Calculated properties

Compound & Symmetry & System & experimental value & Functional & Remark & Result \\
\hline
thortveitite-type Y₂Si₂O₇ & - & - & Y2Si2O7 (γ, P21/c): bulk modulus 112 GPa (ceramic) & PET-OMAD-S (machine-learned potential) & - & bulk modulus K 141 GPa \\
MgGeP₂ & P3m1 & - & - & AM05 & - & E_form -0.10 eV/atom \\
InGaN2 & P3m1 & -1% biaxial strain in the (0001) plane & - & PBEsol & - & average volume per atom 13.2 A^3/atom \\
TiAl3-type TaGa₃ & - & (001) biaxial strain, ε = -1.2% & - & r2SCAN & doubtful & intraband plasma frequency ωp (isotropic average) 2.546 eV; ⟨ρλ⟩ (orientational average) 41.48 10⁻¹⁶ Ω m²; bulk resistivity × MFP, c direction 33.02 10⁻¹⁶ Ω m² \\
Pt₂Ga₃ & P3̄m1 & keeping the Pt₂Al₃ lattice & - & PBE & - & density of states N(E) averaged over approximately EF ± 0.2 eV 0.228 states/eV per atom \\
ScAl2GaN4 & R-3m & - & - & PBEsol & - & average volume per atom 9.3 A^3/atom \\
LiPtIn₂ & Fm3̄m & - & - & PET-OMAD-S (machine-learned potential) & - & average volume per atom 17.3 A^3/atom \\
CaGa & Cmcm & - & - & PET-OMAD-S (machine-learned potential) & - & bulk modulus K 37 GPa \\
L1₁-ordered PtCu & - & - & - & PBEsol & - & basal-plane ρλ 6.553 10⁻¹⁶ Ω m²; bulk resistivity × MFP, c direction 14.48 10⁻¹⁶ Ω m² \\
Ag₂CuAl & I4̄m2 & - & - & PET-MAD-S 1.6 (machine-learned potential) & without LO-TO splitting & highest phonon wavenumber at q = 0 (without LO–TO splitting) 229 1/cm \\
RuCuNb₂ & P4/mmm & - & - & r2SCAN & - & average volume per atom 15.4 A^3/atom \\
AuAlGa & F4̄3m & - & - & PET-OMAD-S (machine-learned potential) & - & G_Hill 19.71 GPa; Hill Young's modulus EH 55.28 GPa; highest Gamma-point phonon wavenumber of the calculated cell 259.0 1/cm; mixing energy relative to AuGa₂ and AuAl₂ in the Fm3̄m structure 1.373 meV/atom; Hill-averaged Poisson ratio 0.403; longitudinal sound speed in the polycrystalline material 3.683 km/s \\
InB₃N₄ & P4̄3m & (001) biaxial strain, ε = +0.75% & - & MACE-MPA-0 (machine-learned potential) & - & average volume per atom 8.2 A^3/atom \\
Pt & - & pressure: 2.5 GPa & - & r2SCAN & - & density of states N(E) averaged over approximately EF ± 0.2 eV 1.732 states/eV per atom; Fermi-surface average of vF 4.325 10⁵ m/s \\
RuRh & R3̄m & - & - & PBEsol & - & density of states N(E) averaged over approximately EF ± 0.2 eV 0.987 states/eV per atom; Fermi-surface average of vF 6.256 10⁵ m/s; intraband plasma frequency ωp (isotropic average) 9.401 eV; ωp (basal plane) 9.689 eV; ħω_p,c 8.798 eV; ⟨ρλ⟩ (orientational average) 4.064 10⁻¹⁶ Ω m² \\
Ta₃HfC₄ & Pm3̄m & - & - & PET-MAD-S 1.6 (machine-learned potential) & - & G_Hill 151.4 GPa; Hill Young's modulus EH 378.3 GPa; stiffness matrix element C11 599.5 GPa; stiffness matrix element C12 77.85 GPa; stiffness matrix element C44 103.5 GPa; Hill-averaged Poisson ratio 0.249 \\